Simulation summary

V_O with NH added near the interface of m-HfO₂(001) on a-SiO₂, at a depth of 2.0 Å in amorphous SiO₂ from interface 1; TASK (remark: one site in one model; the same calculation in HSE06 missed its lab check); transition level above valence band of monoclinic HfO2 (+3/+1): 1.26 eV; transition level above valence band of monoclinic HfO2 (+1/0): 0.81 eV